Ag2PbSiS3Se [P1]
functional: PET-OMAD-S (machine-learned potential)
compression modulus: 37 GPa

Heusler MnIr2Al [Fm-3m]
functional: HSE06 hybrid DFT
cell volume per atom: 13.8 A^3/atom